Calculated properties

Within r2SCAN+rVV10, MoF6 adsorbed on the clean β-Si3N4(0001) surface (coverage 0.67 per nm², reacted: split into MoF3 (on N) and 3 × F (on Si), 3 Mo-F bonds opened) (remark: not checked against measurements; the surface is metastable, as it has a lower form; other products may be lower) is found to have a reactive adsorption energy from the gas (negative if exothermic) of -7.36 eV. PH3 adsorbed on bare Re(0001) (coverage 0.95 per nm², reacted: split into PH (on Re) and 2 × H (on Re), 2 P-H bonds opened) was studied in RPBE (remark: the same calculation in r2SCAN+rVV10 missed its lab check; other products may be lower), where its reactive adsorption energy from the gas (negative if exothermic) equals -2.68 eV. Within HSE06-D3//r2SCAN+rVV10, NF3 on aminated m-HfO2(001) (3.8 bridging NH2 and 3.8 bridging OH per nm²) (coverage 0.95 per nm², reacted: split into NF2 (on N) and F (on Hf), 1 F-N bond opened) (remark: not checked against measurements; the surface is metastable, as it has a lower form; other products may be lower) is found to have a reactive adsorption energy from the gas (negative if exothermic) of -2.65 eV. H2O2 adsorbed on bare In0.5Ga0.5As(110) (coverage 0.69 per nm², reacted: split into OH (on As) and OH (on Ga), 1 O-O bond opened) was studied in RPBE-D3//r2SCAN+rVV10 (remark: the same calculation in r2SCAN+rVV10 missed its lab check; the alloy is an ordered stand-in; other products may be lower), where its reactive adsorption energy from the gas (negative if exothermic) equals -3.30 eV. SiH3(NiPr2) adsorbate on a clean wurtzite ZnO(10-10) slab (coverage 0.75 per nm², reacted: split into SiC6H16N (on O and Zn) and H (on Zn), 1 Si-H bond opened) was studied in r2SCAN+rVV10 (remark: not checked against measurements; other products may be lower), where its reactive adsorption energy from the gas (negative if exothermic) equals -2.58 eV. Within ωB97M-V//r2SCAN+rVV10, InMe3 adsorbed on fluorinated α-Al2O3(0001), with 5.1 terminal F and 5.1 bridging F per nm² (coverage 0.73 per nm², reacted: split into InC2H6 (on F) and CH3 (on Al), 1 In-C bond opened) (remark: not checked against measurements; other products may be lower) is found to have a reactive adsorption energy from the gas (negative if exothermic) of -2.09 eV. Ti(NMe2)4 adsorbed on bare rutile TiO2(110) (coverage 0.87 per nm², reacted: split into TiC6H18N3 (on O and Ti) and C2H6N (on Ti), 1 Ti-N bond opened) was studied in r2SCAN+rVV10 (remark: not checked against measurements; depends on the slab's thickness; other products may be lower), where its reactive adsorption energy from the gas (negative if exothermic) equals -3.46 eV. Within rev-vdW-DF2, H2O2 adsorbed on bare Al(111) (coverage 0.91 per nm², reacted: split into OH2 (on Al) and O (on Al), 1 O-O and 1 O-H bonds opened and 1 O-H bond formed) (remark: the same calculation in r2SCAN+rVV10 missed its lab check) is found to have a reactive adsorption energy from the gas (negative if exothermic) of -6.03 eV. BF3 adsorbed at the bare (10-10) facet of AlN (coverage 1.08 per nm², reacted: split into BF2 (on Al and N) and F (on Al), 1 B-F bond opened) was studied in HSE06-D3//r2SCAN+rVV10 (remark: not checked against measurements; other products may be lower), where its reactive adsorption energy from the gas (negative if exothermic) equals -3.48 eV. Within rev-vdW-DF2//r2SCAN+rVV10, enolic hexafluoroacetylacetone on pristine GaN(10-10) (coverage 1.01 per nm², reacted: split into C5HO2F6 (on Ga and N) and H (on N), 1 O-H bond opened) (remark: not checked against measurements; other products may be lower) is found to have a reactive adsorption energy from the gas (negative if exothermic) of -3.57 eV. Within r2SCAN+rVV10, HBr on fluorinated hexagonal La2O3(0001) exposing 15.0 F per 100 Å² (coverage 0.83 per nm², reacted: split into Br (on La) and H (on F), 1 Br-H bond opened) (remark: not checked against measurements; one of several forms of this termination; the surface is metastable, as it has a lower form; other products may be lower) is found to have a reactive adsorption energy from the gas (negative if exothermic) of -0.62 eV. Within ωB97M-V//r2SCAN+rVV10, HBr adsorbed on bare tetragonal SrTiO3(001), SrO-ended (coverage 0.83 per nm², reacted: split into Br (on Sr) and H (on O), 1 Br-H bond opened) (remark: not checked against measurements; the real surface's reconstruction is left out; other products may be lower) is found to have a reactive adsorption energy from the gas (negative if exothermic) of -2.90 eV. Within r2SCAN+rVV10, HBr adsorbed on zb-ZnS(110) with one H2S per top-layer Zn, 1/3 dissociated into SH and H (coverage 0.82 per nm², reacted: split into Br (on Zn) and H (on S), 1 Br-H bond opened) (remark: not checked against measurements; other products may be lower) is found to have a reactive adsorption energy from the gas (negative if exothermic) of -0.70 eV. Within r2SCAN+rVV10, Si2Cl6 adsorbed on fluorinated bixbyite Y2O3(111) with 3.1 bridging F per nm² (coverage 0.52 per nm², reacted: split into Si2Cl5 (on O and Y) and Cl (on Y), 1 Si-Cl bond opened) (remark: not checked against measurements; other products may be lower) is found to have a reactive adsorption energy from the gas (negative if exothermic) of -4.63 eV.